Task: estimate the GGA-PBEsol result for the CaBaO₂ (010) surface in Pnma, #62 (7.3 Å film).
Answer: EA 1.19 eV

Q: What does GGA-PBEsol give for a (010) slab of Al₂BAs₃ (about 11 Å thick (on the ordered crystal's own axes))?
A: The EA is 4.10 eV.

Task: estimate the vdW-DF-cx result for the TaGaSrO₅ (110) surface in C2/c, #15 (10.4 Å film).
Answer: EA 2.27 eV

Q: What does HSE give for the HgCd₄S₃Se₂ (010) surface in Imm2, #44 (10.5 Å film)?
A: The EA is 4.33 eV.

Task: estimate the HSEsol result for the TlMgCsTe₂ (010) surface in C2/m, #12 (9.4 Å film).
Answer: EA 2.24 eV

Task: estimate the DFT-LDA result for a (112̄0) slab of indium(III) oxide (In₂O₃) in R3̄, #148 (8.3 Å film).
Answer: EA 5.89 eV
In experiments on In2O3 (Ia-3), the electron affinity is 4.5 eV.

Q: What does GGA-PBEsol give for the orthorhombic calcium metaplumbate (001) surface (5.7 Å film)?
A: The EA is 4.27 eV.

Task: estimate the HSEsol result for a sheet of Hf2SnS5Se.
Answer: EA 5.33 eV

Task: estimate the r²SCAN result for the AlInS₂ (010) surface in Ima2, #46 (4.5 Å film).
Answer: EA 3.39 eV

Task: estimate the GGA-PBEsol result for the In₅N₄P (112̄0) surface in R3m, #160 (7.2 Å film).
Answer: EA 4.66 eV

Q: What does HSE give for V substituting for Mo (site 3 of 3) in a sheet of W2Mo3S2Se8 (1 in 6) (remark: doubtful)?
A: The EA is 5.37 eV.

Task: estimate the GGA-PBEsol result for an ultrathin sheet of lead(II) iodide (PbI₂).
Answer: EA 3.87 eV

Task: estimate the TASK result for the AgKC₂ (110) surface in P4/mmm, #123 (12.0 Å film).
Answer: EA 1.53 eV

Task: estimate the r²SCAN result for the ZnHgSe₂ (010) surface in Cm, #8 (8.3 Å film).
Answer: EA 4.38 eV

Q: What does HSE give for an ultrathin sheet of PtTiSe₄?
A: The EA is 4.62 eV.

Task: estimate the r2SCAN+rVV10 result for the CrNa₂KO₄ (100) surface in I4̄2m, #121 (8.6 Å film).
Answer: EA 3.80 eV

Q: What does GGA-PBEsol give for a (100) slab of rubidium difluoroiodate (RbIO₂F₂) in Pca2₁, #29 (8.4 Å film)?
A: The EA is 2.37 eV.

Task: estimate the r²SCAN result for the GaSiO₃ (112̄0) surface in P3̄1m, #162 (4.7 Å film) (remark: doubtful: the cells may differ in a second way, such as a distortion that only some of them made, so their differences needn't come from the stated change).
Answer: EA 3.52 eV

Task: estimate the TASK result for the (001) surface of ullmannite-type IrSbSe in P213 (6.2 Å film).
Answer: EA 4.15 eV

Task: estimate the HSE03 result for the Cd₃MgS₂Se₂ (112̄0) surface in R3m, #160 (4.2 Å film).
Answer: EA 3.47 eV

Q: What does HSE give for an ultrathin sheet of CoAuF₆?
A: The EA is 6.80 eV.

Task: estimate the r2SCAN+rVV10 result for the (001) surface of K2NiF4 in I4/mmm (19.4 Å film) (remark: not the ground state).
Answer: EA 1.83 eV

Q: What does DFT-LDA give for the (11-20) surface of InAl3N4 in R3m (4.8 Å film)?
A: The EA is 4.42 eV.

Q: What does optB86b-vdW give for the Sn₅S₆ (010) surface in C2/m, #12 (11.2 Å film)?
A: The EA is 4.49 eV.

Q: What does r²SCAN give for the ZrSrPI (112̄0) surface in R3m, #160 (8.1 Å film)?
A: The EA is 2.14 eV.

Task: estimate the r²SCAN result for a (010) slab of magnesium ditelluride (MgTe₂) in Pnnm, #58 (14.1 Å film).
Answer: EA 3.99 eV

Q: What does TM give for the PtPS (001) surface in P2₁3, #198 (11.6 Å film)?
A: The EA is 5.12 eV.

Task: estimate the r²SCAN result for the (100) surface of β-RbCrCl3 in C2/m (12.0 Å film) (remark: not the ground state).
Answer: EA 2.84 eV

Task: estimate the vdW-DF3-opt2 result for the (100) surface of SrCaZnAs2 in Cmc21 (8.5 Å film).
Answer: EA 3.50 eV

Q: What does HISS give for the CdPb₄S₃Se₂ (112̄0) surface in R3m, #160 (4.2 Å film)?
A: The EA is 2.88 eV.

Task: estimate the GGA-PBEsol result for the Ga₅P₃As₂ (010) surface in Imm2, #44 (9.8 Å film).
Answer: EA 4.31 eV

Task: estimate the r²SCAN result for the SnCs₂Br₄I₂ (100) surface in I4/mmm, #139 (11.9 Å film).
Answer: EA 5.13 eV